Compound; Space group; Functional; Result
NaLi₂GdBi₂; P-3m1; DFT (r2SCAN); "closest Li–Bi contact distance 2.83 angstrom; closest Na–Li contact distance 3.00 angstrom; closest Gd–Bi contact distance 3.28 angstrom"
Ta₆VW; I4/mmm; DFT (r2SCAN); "mean net atomic charge of Ta from Bader analysis 0.11 e; mean net atomic charge of V from Bader analysis 0.49 e; mean net atomic charge of W from Bader analysis -1.13 e"
Hf₅P₂Te₄; R-3m; r2SCAN+rVV10; "reflectivity at 450 nm 45 %; reflectivity at 550 nm 44 %; reflectivity at 633 nm 49 %; reflectivity at 650 nm 49 %"
NdNi₂Sb₂; I4/mmm; DFT (r2SCAN); "absorptive part of the interband relative permittivity at 0.5 eV 27; absorptive part of the interband relative permittivity at 0.75 eV 34; absorptive part of the interband relative permittivity at 1 eV 28; absorptive part of the interband relative permittivity at 1.25 eV 23; absorptive part of the interband relative permittivity at 1.5 eV 20; absorptive part of the interband relative permittivity at 2 eV 16"
Hf₂FeGa₃; P6₃/mmc; DFT (r2SCAN); "closest Fe–Ga contact distance 2.56 angstrom; shortest Ga–Ga distance 2.56 angstrom; closest Hf–Ga contact distance 2.96 angstrom"
TlTbTe₂; R-3m; r2SCAN+rVV10 shifted to the HSE06 gap; "ordinary refractive index at 589 nm 3.41; refractive index along the c axis at 589 nm 3.48"
Ti2N2S; P63/mmc; DFT (r2SCAN); "free-carrier plasma frequency 0.54 eV; rms band velocity at the Fermi level 2.37 ×10⁵ m/s; ρ0 × λ 433 ×10⁻¹⁶ Ω m²; minimum plasma frequency 0.49 eV; maximum plasma energy ħω_p 0.56 eV; product of resistivity and electron mean free path along the most favourable axis 392 ×10⁻¹⁶ Ω m²"
Fe(TeO3)F; P21/c; r2SCAN+U; "modulus of rigidity 39.5 GPa; Young's modulus 99.4 GPa; Poisson's ratio ν 0.26; D_calc 5.15 g/cm³; B 62.5 GPa; universal anisotropic index 0.70"
Tl3Ag2PaSe6; C2/m; r2SCAN+rVV10; "number of electrons in occupied 6s states per Tl atom 1.8; occupied Tl 6s band center relative to the Fermi level -4.69 eV; number of electrons in occupied 6p states per Tl atom 1.0; number of electrons in occupied 4d states per Ag atom 9.7; occupied Ag 4d band center relative to the Fermi level -4.10 eV; number of electrons in occupied 6d states per Pa atom 2.8"
TiMnP; Pnma; DFT (r2SCAN); formation energy per atom -1.06 eV atom⁻¹
K₂C₂; I4₁/acd; r2SCAN with spin–orbit coupling; Eg (r2SCAN+SOC) 3.52 eV
ZrTaB3; Cmcm; DFT (r2SCAN); "mean Bader atomic volume of zirconium 11.3 Å^3; mean Bader atomic volume of tantalum 13.4 Å^3; mean Bader atomic volume of boron 9.5 Å^3"
Tl₂Sn(PO₄)₂; P-3; r2SCAN shifted to the HSE06 gap; "n∞ 1.80; electronic dielectric constant 3.25; refractive index at 589 nm 1.84; long-wavelength birefringence 0.010; refractive-index anisotropy at 589 nm 0.014; Abbe's number 33"
BaCu₂Zn₂As₃; Cmcm; DFT (r2SCAN); formation energy per atom -0.51 eV atom⁻¹
Nb₂Ru₂In; Cmcm; DFT (r2SCAN); "modulus of rigidity 95.4 GPa; Young's modulus 248 GPa; Poisson's ratio ν 0.30; D_calc 10.2 g/cm³; B 209 GPa; universal anisotropic index 0.10"
Cs5GaBr6; C2/m; hybrid DFT (HSE06); calculated bandgap 4.91 eV
MgNi₃Zn₄; P4/mmm; DFT (r2SCAN); "mean net atomic charge of Mg from Bader analysis 1.58 e; mean net atomic charge of Ni from Bader analysis -0.44 e; mean net atomic charge of Zn from Bader analysis -0.07 e"
Tl4InBr7; C2/m; hybrid DFT (HSE06); calculated bandgap 2.65 eV
RbScAu₂Sb₂; P-3m1; r2SCAN+rVV10; "absorptive part of the interband relative permittivity at 0.5 eV 16; absorptive part of the interband relative permittivity at 0.75 eV 4.4; absorptive part of the interband relative permittivity at 1 eV 5.0; absorptive part of the interband relative permittivity at 1.25 eV 9.0; absorptive part of the interband relative permittivity at 1.5 eV 10; absorptive part of the interband relative permittivity at 2 eV 20"
BiAsSe; Pnma; r2SCAN+rVV10; "Pugh's ductility index (B/G) 1.39; vl 3.00 km/s; transverse sound velocity 1.82 km/s; average elastic wave velocity vm 2.01 km/s; Debye characteristic temperature 201 K; minimum lattice thermal conductivity 0.42 W m⁻¹ K⁻¹"
Ba2BiAlTe5; Cmc21; r2SCAN+rVV10 shifted to the HSE06 gap; "calculated optical absorption onset relative to Eg 0.21 eV; E_onset (direct absorption, α = 10/μm) 2.55 eV; optical absorption coefficient for vertical transitions at a wavelength of 589 nm 1.6 per μm; ideal PCE at 0.5 μm absorber thickness (direct transitions only) 20.0 %"
La₃Se₂S; Immm; r2SCAN+rVV10; volume 27.1 Å3/atom
Cs₂MgGeTe₄; I-42m; r2SCAN+rVV10; valence-band separation Ev1 − Ev2 0.00 eV
KNaSi2O5; P21/c; DFT (r2SCAN); "n-type DOS effective mass 0.48 m₀; effective density of states in the conduction band at 300 K 8.4e+18 cm⁻³; energy separation between the two lowest conduction bands 0.81 eV; hole mass 6.9 m₀; hole density-of-states effective mass 7.3 m₀; Nv at 300 K 4.9e+20 cm⁻³"